Calculated properties

According to a mean-field microkinetic model on optB88-vdW//rev-vdW-DF2 (worse than guessing on published processes), thermal ALD of Rh on Rh(111) from RhCp(CO)2, then HI, then H2 (doses: 10 Pa for 2 s then 100 Pa for 10 s then 100 Pa for 10 s, with 5 s purges) (remark: this model missed its lab check; the model has no sink for the precursor's carbon, so any that stays limits growth; self-limited growth, with solid C favoured; not yet steady) has a net areal density of Rh atoms added per cycle at 200 °C of 0.23 atoms/nm².